DFT results

Calculations on ScZrCu2Sn2 (P3m1) with DFT (r2SCAN) yield an electron occupation of the 5s subshell per tin atom of 1.4, a mean energy of the filled tin 5s states measured from the Fermi level of -8.41 eV, an electron occupation of the 5p subshell per tin atom of 3.3 and a mean energy of the filled tin 5p states measured from the Fermi level of -3.24 eV.

Calculations on Nb2Pd5Pt5 (C2/m) with DFT (r2SCAN) yield an electron occupation of the 4d subshell per niobium atom of 3.9, a mean energy of the filled niobium 4d states measured from the Fermi level of -3.58 eV, an electron occupation of the 4d subshell per palladium atom of 9.2, a mean energy of the filled palladium 4d states measured from the Fermi level of -3.07 eV, an electron occupation of the 5d subshell per platinum atom of 8.9 and a mean energy of the filled platinum 5d states measured from the Fermi level of -3.59 eV.

With r2SCAN+rVV10, we obtain for RbHgAuS2 (P2/c) an electron occupation of the 4p subshell per rubidium atom of 6.0, a Rb 4p-band center vs. VBM (occupied states) of -11.02 eV, an electron occupation of the 5d subshell per mercury atom of 10, a Hg 5d-band center vs. VBM (occupied states) of -6.73 eV, an electron occupation of the 5d subshell per gold atom of 9.5 and an Au 5d-band center vs. VBM (occupied states) of -3.47 eV.

Calculations on CaYPtSi3 (Imm2) with DFT (r2SCAN) yield an electron occupation of the 4d subshell per yttrium atom of 2.2, a mean energy of the filled yttrium 4d states measured from the Fermi level of -2.64 eV, an electron occupation of the 5d subshell per platinum atom of 9.1, a mean energy of the filled platinum 5d states measured from the Fermi level of -3.82 eV, an electron occupation of the 3p subshell per silicon atom of 3.1 and a mean energy of the filled silicon 3p states measured from the Fermi level of -3.58 eV.

With r2SCAN+rVV10, we obtain for YZnInTe3 (P21/m) an electron occupation of the 5s subshell per tellurium atom of 1.8, a Te 5s-band center vs. VBM (occupied states) of -11.22 eV, an electron occupation of the 5p subshell per tellurium atom of 4.7 and a Te 5p-band center vs. VBM (occupied states) of -2.62 eV.

Calculations on Ca5Rh2 (C2/c) with DFT (r2SCAN) yield an electron occupation of the 4d subshell per rhodium atom of 9.1 and a mean energy of the filled rhodium 4d states measured from the Fermi level of -1.67 eV.

Calculations on TiTaAlC (P-6m2) with DFT (r2SCAN) yield an electron occupation of the 2p subshell per carbon atom of 3.3 and a mean energy of the filled carbon 2p states measured from the Fermi level of -4.31 eV.

Calculations on C2H18CoN2O12S2 (P-1) with r2SCAN+U+rVV10 yield an electron occupation of the 2p subshell per nitrogen atom of 3.9, a N 2p-band center vs. VBM (occupied states) of -7.49 eV, an electron occupation of the 1s subshell per hydrogen atom of 0.5, a H 1s-band center vs. VBM (occupied states) of -7.00 eV, an electron occupation of the 3d subshell per cobalt atom of 7.2 and a Co 3d-band center vs. VBM (occupied states) of -2.10 eV.

With DFT (r2SCAN), we obtain for BaPtZn2P (I4mm) an electron occupation of the 5p subshell per barium atom of 6.0, a mean energy of the filled barium 5p states measured from the Fermi level of -13.30 eV, an electron occupation of the 5d subshell per platinum atom of 9.3, a mean energy of the filled platinum 5d states measured from the Fermi level of -3.14 eV, an electron occupation of the 3d subshell per zinc atom of 10 and a mean energy of the filled zinc 3d states measured from the Fermi level of -7.31 eV.

Calculations on CdC2O2N2H6I2 (P-1) with r2SCAN+rVV10 yield an electron occupation of the 2p subshell per nitrogen atom of 4.1, a N 2p-band center vs. VBM (occupied states) of -6.31 eV, an electron occupation of the 1s subshell per hydrogen atom of 0.6, a H 1s-band center vs. VBM (occupied states) of -7.88 eV, an electron occupation of the 5p subshell per iodine atom of 5.6 and an I 5p-band center vs. VBM (occupied states) of -1.27 eV.

With DFT (r2SCAN), we obtain for MgSbF5 (P21/c) an electron occupation of the 5s subshell per antimony atom of 1.7, a Sb 5s-band center vs. VBM (occupied states) of -5.05 eV, an electron occupation of the 5p subshell per antimony atom of 1.1, a Sb 5p-band center vs. VBM (occupied states) of -4.38 eV, an electron occupation of the 2p subshell per fluorine atom of 5.7 and a F 2p-band center vs. VBM (occupied states) of -3.65 eV.

Calculations on Zr4N (Pm-3m) with DFT (r2SCAN) yield an electron occupation of the 4d subshell per zirconium atom of 2.9, a mean energy of the filled zirconium 4d states measured from the Fermi level of -1.49 eV, an electron occupation of the 2p subshell per nitrogen atom of 4.1 and a mean energy of the filled nitrogen 2p states measured from the Fermi level of -4.42 eV.